First-principles data

[ωB97M-V/C-PCM//B3LYP-D4] Si–H bond-breaking reaction of Si(GeH₃)₂(SiH₃)–H, a cluster model for SiGe, with OH⁻(aq), with 3 extra explicit water molecules and 1 M etchant, via an associative route (remark: this method missed its lab check; the change with temperature is unreliable): log10 of the Eyring rate constant per bond (s⁻¹) at 80 °C and 1 M etchant = 0.7